With PBE bands matched to HSE06, with golden-rule ionisation and PBE phonon scattering in an energy-diffusion equation, we obtain for a 1.1-µm-thick InP layer doped at 1 × 10¹⁵ cm⁻³ a field at which holes ionise 10⁴ times per cm of 0.392 MV/cm.